crystal & space group & system & functional & remark & result \\
\hline
LaInS3 & Cmc21 & - & PET-OMAD-S+D3(BJ) (machine-learned potential) & without LO-TO splitting & highest zone-center phonon frequency 327 cm⁻¹ \\
ordered Rb₀.₅Na₂.₅As & Immm, No. 71 & - & PET-OMat-S (machine-learned potential) & without LO-TO splitting & highest zone-center phonon frequency 227 cm⁻¹ \\
C₂H₈CaN₂O₄Te₂ & P2₁/c, No. 14 & under an applied pressure of 8 GPa & revM11 & - & calculated band gap 8.95 eV \\
HfCu₄Cd & F4̄3m, No. 216 & - & r2SCAN-L & - & volume 14.4 Å³ per atom \\
Fe₂Ni₉Pb & P4/mmm, No. 123 & - & GGA-PBEsol & - & bulk modulus 197 GPa \\
UFeAs₂ & P4/nmm, No. 129 & +1% uniaxial deformation along [100] & MS-B86bl & - & density of states within about 0.2 eV of the Fermi level 1.251 states/eV per atom; spin polarisation near the Fermi level 36.28 %; largest spin moment on one atom 0.725 μB \\
TiNb3Co7Cu & R3m & -4.5% uniaxial strain along [11-20] & MACE-MPA-0 (machine-learned potential) & - & energy relative to the unstrained cell 18.04 meV/atom; uniaxial stress, positive in tension -10.18 GPa \\
Co₂Mg₃ & P3̄m1, No. 164 & fixed Co₂In₃ cell & PBEsol+SOC & - & density of states within about 0.2 eV of the Fermi level 1.280 states/eV per atom; largest spin moment on one atom 1.126 μB; largest orbital moment on one atom, in size 0.112 μB \\